{"compound": "AuAlS2", "space_group": "Ibam", "method": "rev-vdW-DF2", "lowest optical phonon at the zone centre (negative if imaginary) [cm⁻¹]": 51.17, "mean lattice thermal conductivity at 300 K [W/(m K)]": 7.406, "mean lattice thermal conductivity at 300 K with a single isotope of each element [W/(m K)]": 7.461}